Calculated properties

| compound | system | method | remark | result |
|---|---|---|---|---|
| SiO₂(101) (α-cristobalite, 4.9 single silanols/nm²) | band of the O-H stretch of hydrogen-bonded OH bonded to Si (the higher in wavenumber of 2 such; one mode per cell) at the reacting site after the step Hf-O-H* + AlMe3 → Hf-O-AlMe2* + CH4 (earlier: HfCl4 binds at O-H and loses Cl as HCl, then H2O replaces the grafted group's Cl with OH, releasing HCl (three times)), 1.6 nm² cell | rev-vdW-DF2 | the product may have lower forms | mean length of the stretching bonds 0.986 Å |
| amorphous InGaZnO4 with 6.9 OH per nm² | band of the Ga-O stretch of OH bonded to Ga (one mode per cell) at the reacting site after the step O-H* + O-AlCl2* → (O)2AlCl* + HCl (earlier: AlCl3 monomer binds at O-H and loses Cl as HCl), 1.2 nm² cell | r2SCAN+rVV10 | one small patch, and a learned potential made the glass; other bonds also changed, which the equation doesn't show; the product may have lower forms | mean length of the stretching bonds 1.789 Å; Cartesian force constant between the bond's two atoms (along the bond) 20.1 eV/Å² |